Simulation summary

ωB97M-V/SMD//B3LYP-D4 gives the transition state in the aqueous cleavage of the Sn-O bond of Sn(OH)3-OGa(OH)2(H2O) (a cluster model of an oxide of In, Ga, Zn or Sn, such as IGZO or ITO) by acid hydrolysis with H3O⁺ (3 further explicit waters, etchant at 1 mol/L, hydrolysis; at this point: Sn-O breaks) a Wiberg bond order (WBO) of the tin–oxygen bond to the leaving group of 0.05, an IAO charge on the central Sn atom of 1.99 e and a partial charge on the leaving oxygen from intrinsic atomic orbital analysis of -0.85 e.